crystal & case & theory & remark & post-adsorption work function φ [eV] \\
\hline
bare Ru(0001) surface & reacted SiMeCl3 (split into CH3Cl2Si (on Ru) and Cl (on Ru)), adsorbed at an areal density of 0.99/nm² & r²SCAN on r²SCAN+rVV10 geometries & other products may be lower & 4.53 \\